Simulation summary

| Compound | Space group | Case | Functional | Vacuum work function [eV] |
|---|---|---|---|---|
| Sc3Rh2Al | P4/mmm | (110) surface, 9.1 Å film | HISS | 3.99 |